At the r2SCAN+rVV10 level, Cd3AsI2Br (Pm, monoclinic) shows a calculated minimum direct band gap of 1.42 eV and a calculated energy gap including spin-orbit interaction of 1.37 eV.

At the r2SCAN+rVV10 level, La8NTe3S3 (R-3m, rhombohedral) shows a net magnetic moment μ of 0.06 Bohr magnetons per atom.

According to r2SCAN+rVV10, ScHBrCl (P63mc) has a zz component of the Cl electric-field-gradient tensor in its principal axis system of 1.18 ×10²¹ V/m², an electric field gradient asymmetry η at the chlorine nucleus of 0.00, an unsigned quadrupole coupling constant (QCC) of Cl of 2.33 MHz and a frequency of the uppermost Cl NQR line of 1.16 MHz.

According to DFT-HSE06, YRhO3 (C2/c, monoclinic) has a calculated minimum direct band gap of 2.62 eV and a calculated energy gap including spin-orbit interaction of 2.61 eV.

At the DFT-r2SCAN level, Cs4EuMg3F12 (R-3m, rhombohedral) shows a net magnetization of 0.23 T.

At the r2SCAN+rVV10 level, Cs2NaGdSb2 (Ibam, orthorhombic) shows a shortest Gd–Sb bond length of 3.05 angstrom, a shortest Na–Sb bond length of 3.25 angstrom and a shortest Cs–Sb bond length of 3.91 angstrom.

According to DFT-r2SCAN, PtZn2Al (Pmmn) has a shortest Pt–Al bond length of 2.62 angstrom and a NN Zn–Zn separation of 2.62 angstrom.

At the DFT-r2SCAN level, BaSn(PO4)2 (C2/m, monoclinic) shows an electron DOS mass mde of 0.67 mₑ, a CB effective density of states at 300 K of 1.4e+19 cm^-3, a CB1–CB2 separation of 2.02 eV, a mh* of 2.6 mₑ, a m*_DOS,h of 3.7 mₑ and an effective DOS Nv (T = 300 K) of 1.8e+20 cm^-3.